Computed values

Formula & Case & Functional & Remark & Result \\
\hline
amorphous In-Ga-Zn oxide (In:Ga:Zn = 1:4:1) & O atom (of a hydroxyl; neighbours Ga at 1.87 Å (which has 4 O), In at 2.25 Å (6 O); H at 0.971 Å; 0.97 Å from the defect) at interstitial H (charge +1; as a hydroxyl; nearest metals Ga at 2.3 Å, In at 2.8 Å, Ga at 3.0 Å, Zn at 3.1 Å and Ga at 3.2 Å), 1 eV broadening, energy scale calibrated to ZnO's measured peak & r2SCAN with a full core hole & not checked against measurements; a learned potential made the glass; includes a lasting rearrangement of the glass & O K-edge XAS peak cross-section (1st of 2 peaks) 1.57 Mb; cross section at the 2nd of 2 maxima in the O K-edge NEXAFS 1.01 Mb \\
a-InGaZnO (In:Ga:Zn = 3:2:1) & mean spectrum of 8 random O atoms, non-defective cell, melt-quench realization 1, spectrum broadened by 1 eV, photon energies calibrated using the experimental ZnO peak & LAK with a full core hole on r2SCAN geometries & not checked against measurements; a learned potential made the glass & O K-edge XAS peak cross-section (1st of 2 peaks) 0.81 Mb; cross section at the 2nd of 2 maxima in the O K-edge NEXAFS 0.73 Mb \\
a-InGaZnO (In:Ga:Zn = 2:3:1) & O atom (neighbours Ga at 1.84 Å (which has 4 O), Ga at 1.86 Å (4 O), Zn at 2.01 Å (5 O)), non-defective cell, melt-quench realization 3, spectrum broadened by 1 eV, photon energies calibrated using the experimental ZnO peak & r2SCAN with half a core hole & not checked against measurements; a learned potential made the glass & O K-edge XAS peak cross-section (1st of 2 peaks) 0.74 Mb; cross section at the 2nd of 2 maxima in the O K-edge NEXAFS 1.26 Mb \\
gallium zinc oxide (amorphous, 2 Ga per 1 Zn) & O atom (of a hydroxyl; neighbours Ga at 1.84 Å (which has 4 O), Zn at 2.00 Å (4 O); H at 0.973 Å; 0.97 Å from the defect) at interstitial H (charge +1; as a hydroxyl; nearest metals Ga at 2.5 Å, Zn at 2.6 Å, Ga at 3.2 Å, Zn at 3.3 Å and Ga at 3.3 Å), convolved with a 1 eV broadening function, energies calibrated on the observed peak of ZnO & r2SCAN with a full core hole & not checked against measurements; a learned potential made the glass; includes a lasting rearrangement of the glass & maximum cross section σ_max of the sole O K-edge absorption peak 1.55 Mb \\
amorphous InGaZnO4 with a low mass density of 4.75 g cm⁻³ & O atom (neighbours In at 2.06 Å (which has 5 O), In at 2.09 Å (5 O), In at 2.13 Å (6 O)), defect-free cell from quench 3, reconstructed into a lower-energy geometry, 1 eV spectral smearing, energy scale anchored to the experimental peak of ZnO & r2SCAN with a full core hole & not checked against measurements; a learned potential made the glass & O K-edge XAS peak cross-section (1st of 3 peaks) 0.96 Mb; cross section at the 2nd of 3 maxima in the O K-edge NEXAFS 0.55 Mb; σ_peak (O K-edge XAS, peak 3 of 3) 0.71 Mb \\